With B3LYP-D4/C-PCM with 12 explicit outer waters, we obtain for the aqueous [Ru(CH3S)(H2O)5]²⁺ ion (octahedral, doublet, ligand bound by 1 thiol S; ligand, in any protonation state: methanethiolate) a mean bond length from Ru to the ligand's thiol S of 2.228 Å, an average Ru–OH₂ bond length of 2.132 Å, a count of donated hydrogen bonds to outer-sphere water of 10 and a count of accepted hydrogen bonds from outer-sphere water of 4.